hexagonal Ga3Ti5 (#193) / r²SCAN+rVV10 / magnetization M: 0.22 μ_B/atom
orthorhombic SnCu5Y (#62) / r2SCAN / magnetization M: 0.00 μ_B/atom
TaNiP (Pnma) / r2SCAN / magnetization M: 0.00 μ_B/atom
monoclinic WEr2O6 (#13) / r2SCAN (remark: 4f moments left out) / magnetization M: 0.00 μ_B/atom
triclinic Mo3In17BiO36 (#1) / HSE06 / magnetization M: 0.00 μ_B/atom
tetragonal ZrMg6Y (#123) / r²SCAN+rVV10 / magnetization M: 0.00 μ_B/atom
orthorhombic InIr2Er2 (#71) / r2SCAN (remark: 4f moments left out) / magnetization M: 0.00 μ_B/atom
orthorhombic CrNb36Si23 (#25) / PBEsol / magnetization M: 0.00 μ_B/atom
tetragonal SnCd2SiP4 (#82) / r2SCAN / magnetization M: 0.00 μ_B/atom
Ag2InGaO4 (P2/m) / r2SCAN / magnetization M: 0.00 μ_B/atom
Th3AsN3 (R-3) / HSE06 / magnetization M: 0.00 μ_B/atom
RaSi4O9 (P-6c2) / r2SCAN / magnetization M: 0.00 μ_B/atom
rhombohedral neodymium oxyfluoride / optB86b-vdW (remark: 4f moments left out) / magnetization M: 0.00 μ_B/atom
cubic Pd7Fe (#225) / r2SCAN / magnetization M: 0.75 μ_B/atom
DyCr4Al8 (I4/mmm) / LDA (remark: 4f moments left out) / magnetization M: 0.00 μ_B/atom
Ni2VTe3 (P21/m) / r2SCAN / magnetization M: 0.00 μ_B/atom
trigonal Ta2Zn4O9 (#165) / HSE06 / magnetization M: 0.00 μ_B/atom
tetragonal Pd2Zr (#139) / r2SCAN / magnetization M: 0.00 μ_B/atom
monoclinic NiTaK2Se4 (#15) / r²SCAN+rVV10 (remark: the magnetic order is undecided) / magnetization M: 0.12 μ_B/atom
Tl2Zr3Te6 (C2/m) / r²SCAN+rVV10 / magnetization M: 0.00 μ_B/atom
rhombohedral Al2Hf5C3 (#166) / r2SCAN / magnetization M: 0.00 μ_B/atom
tetragonal AgErAs2 (#129) / r²SCAN+rVV10 (remark: 4f moments left out) / magnetization M: 0.00 μ_B/atom
tetragonal Ga2Co5Fe (#139) / r²SCAN+rVV10 / magnetization M: 1.36 μ_B/atom
hexagonal Mo4Zr9O3 (#194) / r2SCAN / magnetization M: 0.00 μ_B/atom